{"compound": "amorphous InGaZnO4", "system": "O atom (bonded to 1 In, 1 Ga and 1 Zn at 1.86 to 2.02 Å), defect-free, melt-quenched sample 2", "method": "r2SCAN with semicore states", "remark": "such values missed their lab check; a learned potential made the glass", "electric quadrupole coupling constant C_Q of the O-17 nucleus [MHz]": 5.10}
{"compound": "a-InGaZnO (In:Ga:Zn = 3:1:2)", "system": "O atom (bonded to 4 In at 2.15 to 2.34 Å), defect-free, melt-quenched sample 7", "method": "HSE06 on r2SCAN geometries", "remark": "such values missed their lab check; a learned potential made the glass", "electric quadrupole coupling constant C_Q of the O-17 nucleus [MHz]": -1.71}
{"compound": "a-InGaZnO (In:Ga:Zn = 5:1:6)", "system": "O atom (bonded to 2 In and 2 Zn; 3.63 Å from the defect) (the higher in coupling of 2 such) at an O vacancy (charge 0; the missing O was bonded to 2 In and 2 Zn; nearest metals Zn at 1.7 Å, In at 1.8 Å, In at 2.0 Å, Zn at 2.4 Å and Zn at 3.1 Å)", "method": "DFT (r2SCAN)", "remark": "such values missed their lab check; a learned potential made the glass", "electric quadrupole coupling constant C_Q of the O-17 nucleus [MHz]": 2.96, "η_Q": 0.62}
{"compound": "a-InGaZnO (In:Ga:Zn = 1:1:4)", "system": "O atom (bonded to 1 In, 1 Ga and 2 Zn at 1.84 to 2.24 Å), defect-free, melt-quenched sample 2", "method": "DFT (r2SCAN)", "remark": "such values missed their lab check; a learned potential made the glass", "electric quadrupole coupling constant C_Q of the O-17 nucleus [MHz]": 3.30, "η_Q": 0.77}
{"compound": "a-InGaZnO (In:Ga:Zn = 4:2:3)", "system": "O atom (bonded to 2 In, 1 Ga and 1 Zn at 1.90 to 2.37 Å), defect-free, melt-quenched sample 3", "method": "r2SCAN with semicore states", "remark": "such values missed their lab check; a learned potential made the glass", "electric quadrupole coupling constant C_Q of the O-17 nucleus [MHz]": 2.18}
{"compound": "a-InGaZnO (In:Ga:Zn = 2:3:1)", "system": "O atom (bonded to 1 In, 2 Ga and 1 Zn at 1.85 to 2.30 Å), defect-free, melt-quenched sample 2", "method": "r2SCAN with semicore states", "remark": "such values missed their lab check; a learned potential made the glass", "electric quadrupole coupling constant C_Q of the O-17 nucleus [MHz]": -2.46}
{"compound": "a-InGaZnO (In:Ga:Zn = 2:2:1)", "system": "O atom (bonded to 2 In and 1 Ga at 1.82 to 2.11 Å), defect-free, melt-quenched sample 4", "method": "DFT (r2SCAN)", "remark": "such values missed their lab check; a learned potential made the glass", "electric quadrupole coupling constant C_Q of the O-17 nucleus [MHz]": 4.45, "η_Q": 0.50}
{"compound": "a-InGaZnO (In:Ga:Zn = 2:1:1)", "system": "O atom (neighbours Ga at 1.98 Å (which has 5 O), Ga at 2.04 Å (5 O), Zn at 2.11 Å (4 O), In at 2.15 Å (5 O); 2.53 Å from the defect) at an O vacancy holding one H (charge +1; as H on metal; the missing O was bonded to 1 In, 1 Ga and 1 Zn; nearest metals Zn at 1.7 Å, In at 2.1 Å, Ga at 2.5 Å, Ga at 3.0 Å and Zn at 3.6 Å)", "method": "DFT (r2SCAN)", "remark": "such values missed their lab check; a learned potential made the glass; includes a lasting rearrangement of the glass", "electric quadrupole coupling constant C_Q of the O-17 nucleus [MHz]": 3.40, "η_Q": 0.56}
{"compound": "a-InGaZnO (In:Ga:Zn = 1:3:2)", "system": "O atom (bonded to 2 Ga and 1 Zn; 3.32 Å from the defect) at an O vacancy (charge +2; the missing O was bonded to 1 Ga and 2 Zn; nearest metals Zn at 2.4 Å, Zn at 2.6 Å, Ga at 2.8 Å, Ga at 3.4 Å and Ga at 3.4 Å)", "method": "DFT (r2SCAN)", "remark": "such values missed their lab check; a learned potential made the glass", "electric quadrupole coupling constant C_Q of the O-17 nucleus [MHz]": 5.06, "η_Q": 0.68}
{"compound": "amorphous In-Ga-O with In:Ga = 3:1", "system": "O atom (bonded to 4 In at 2.10 to 2.24 Å), defect-free, melt-quenched sample 4", "method": "DFT (r2SCAN)", "remark": "such values missed their lab check; a learned potential made the glass", "electric quadrupole coupling constant C_Q of the O-17 nucleus [MHz]": -1.97, "η_Q": 0.64}
{"compound": "amorphous Ga-Zn-O with Ga:Zn = 1:1", "system": "O atom (bonded to 1 Ga and 2 Zn; 3.70 Å from the defect) at an O vacancy holding one H (charge -1; as H on metal; the missing O was bonded to 2 Ga and 2 Zn; nearest metals Ga at 1.5 Å, Ga at 1.6 Å, Zn at 1.9 Å, Zn at 2.4 Å and Zn at 2.9 Å)", "method": "LAK on r2SCAN geometries", "remark": "such values missed their lab check; a learned potential made the glass; metals trap two of the electrons, and in HSE06 such forms are almost never as stable as charge +1", "electric quadrupole coupling constant C_Q of the O-17 nucleus [MHz]": 3.40}
{"compound": "amorphous In-Zn oxide (In:Zn = 1:5)", "system": "O atom (bonded to 2 In and 2 Zn; 3.37 Å from the defect) at an O vacancy holding two H (charge +2; as one H on metal and a hydroxyl; the missing O was bonded to 3 In; nearest metals In at 2.1 Å, In at 2.2 Å, In at 2.9 Å, Zn at 3.5 Å and In at 3.6 Å)", "method": "LAK on r2SCAN geometries", "remark": "such values missed their lab check; a learned potential made the glass; the sign means little, as η is near 1", "electric quadrupole coupling constant C_Q of the O-17 nucleus [MHz]": -0.97}
{"compound": "amorphous In-Ga-Zn oxide (In:Ga:Zn = 3:1:1)", "system": "O atom (bonded to 3 In and 1 Zn; 2.82 Å from the defect) at an O vacancy holding two H (charge +2; as one H on metal and a hydroxyl; the missing O was bonded to 2 In and 2 Zn; nearest metals In at 2.0 Å, Zn at 2.2 Å, In at 2.4 Å, Zn at 2.7 Å and Zn at 3.1 Å)", "method": "DFT (r2SCAN)", "remark": "such values missed their lab check; a learned potential made the glass", "electric quadrupole coupling constant C_Q of the O-17 nucleus [MHz]": 2.50, "η_Q": 0.64}
{"compound": "amorphous Ga2O3", "system": "O atom (bonded to 3 Ga at 1.86 to 1.97 Å), defect-free, melt-quenched sample 2", "method": "HSE06 on r2SCAN geometries", "remark": "such values missed their lab check; a learned potential made the glass", "electric quadrupole coupling constant C_Q of the O-17 nucleus [MHz]": 6.23}
{"compound": "amorphous In-Zn oxide (In:Zn = 1:1)", "system": "O atom (bonded to 2 In and 2 Zn; 2.94 Å from the defect) at an O vacancy (charge 0; the missing O was bonded to 3 In; nearest metals In at 1.8 Å, In at 1.9 Å, In at 2.7 Å, Zn at 3.0 Å and Zn at 3.3 Å)", "method": "HSE06 on r2SCAN geometries", "remark": "such values missed their lab check; a learned potential made the glass", "electric quadrupole coupling constant C_Q of the O-17 nucleus [MHz]": 3.49}
{"compound": "a-InGaZnO (In:Ga:Zn = 1:4:1)", "system": "O atom (bonded to 1 In and 2 Ga; 3.69 Å from the defect) at interstitial H (charge -1; as a hydroxyl; nearest metals Ga at 2.4 Å, Ga at 2.5 Å, Ga at 2.9 Å, In at 3.1 Å and Ga at 3.3 Å)", "method": "LAK on r2SCAN geometries", "remark": "such values missed their lab check; a learned potential made the glass; metals trap two of the electrons, and in HSE06 such forms are almost never as stable as charge +1", "electric quadrupole coupling constant C_Q of the O-17 nucleus [MHz]": 5.03}
{"compound": "a-InGaZnO (In:Ga:Zn = 1:1:2)", "system": "O atom (bonded to 2 Ga and 1 Zn; 3.23 Å from the defect) at an O vacancy (charge +2; the missing O was bonded to 2 Ga and 1 Zn; nearest metals Ga at 2.1 Å, Zn at 2.4 Å, Zn at 3.1 Å, Ga at 3.2 Å and Zn at 3.5 Å)", "method": "LAK on r2SCAN geometries", "remark": "such values missed their lab check; a learned potential made the glass", "electric quadrupole coupling constant C_Q of the O-17 nucleus [MHz]": 5.04}
{"compound": "amorphous In-Ga oxide (In:Ga = 1:1)", "system": "O atom (bonded to 2 In and 1 Ga at 1.85 to 2.15 Å) (the higher in coupling of 2 such), defect-free, quenched sample 4", "method": "HSE06 on r2SCAN geometries", "remark": "such values missed their lab check; a learned potential made the glass", "electric quadrupole coupling constant C_Q of the O-17 nucleus [MHz]": 5.44}
{"compound": "amorphous In-Zn-O with In:Zn = 1:2", "system": "O atom (bonded to 1 In and 2 Zn; to 1 In and 3 Zn without the defect; 2.70 Å from the defect) at interstitial H (charge -1; as a hydroxyl; nearest metals Zn at 2.5 Å, Zn at 2.5 Å, Zn at 2.6 Å, Zn at 2.6 Å and In at 2.7 Å)", "method": "LAK on r2SCAN geometries", "remark": "such values missed their lab check; a learned potential made the glass; it may ionize in a larger cell; metals trap two of the electrons, and in HSE06 such forms are almost never as stable as charge +1", "electric quadrupole coupling constant C_Q of the O-17 nucleus [MHz]": 3.50}
{"compound": "amorphous In2O3", "system": "O atom (bonded to 4 In; to 3 In without the defect; 3.51 Å from the defect) at interstitial H (charge -1; as a hydroxyl; nearest metals In at 2.7 Å, In at 2.9 Å, In at 2.9 Å, In at 3.0 Å and In at 3.2 Å)", "method": "DFT (r2SCAN)", "remark": "such values missed their lab check; a learned potential made the glass; the structure isn't a minimum in HSE06; it may ionize in a larger cell; metals trap two of the electrons, and in HSE06 such forms are almost never as stable as charge +1; includes a lasting rearrangement of the glass", "electric quadrupole coupling constant C_Q of the O-17 nucleus [MHz]": -3.12, "η_Q": 0.60}
{"compound": "a-InGaZnO (In:Ga:Zn = 5:1:3)", "system": "O atom (bonded to 3 In at 2.02 to 2.10 Å), defect-free, melt-quenched sample 2", "method": "r2SCAN with semicore states", "remark": "such values missed their lab check; a learned potential made the glass", "electric quadrupole coupling constant C_Q of the O-17 nucleus [MHz]": 5.12}
{"compound": "a-InGaZnO (In:Ga:Zn = 1:2:1)", "system": "O atom (bonded to 1 In and 2 Zn at 1.90 to 2.05 Å), defect-free, melt-quenched sample 1", "method": "r2SCAN with semicore states", "remark": "such values missed their lab check; a learned potential made the glass", "electric quadrupole coupling constant C_Q of the O-17 nucleus [MHz]": 3.88}
{"compound": "amorphous Ga-Zn oxide (Ga:Zn = 2:1)", "system": "O atom (bonded to 3 Ga; 2.72 Å from the defect) at an O vacancy holding one H (charge +1; as H on metal; the missing O was bonded to 2 Ga and 2 Zn; nearest metals Ga at 1.8 Å, Zn at 2.1 Å, Ga at 2.4 Å, Zn at 2.6 Å and Ga at 3.4 Å)", "method": "HSE06 on r2SCAN geometries", "remark": "such values missed their lab check; a learned potential made the glass", "electric quadrupole coupling constant C_Q of the O-17 nucleus [MHz]": 5.91}
{"compound": "a-InGaZnO (In:Ga:Zn = 2:1:3)", "system": "O atom (bonded to 2 In and 1 Ga at 1.84 to 2.28 Å), defect-free, melt-quenched sample 2", "method": "DFT (r2SCAN)", "remark": "such values missed their lab check; a learned potential made the glass; the sign means little, as η is near 1", "electric quadrupole coupling constant C_Q of the O-17 nucleus [MHz]": -3.96, "η_Q": 0.93}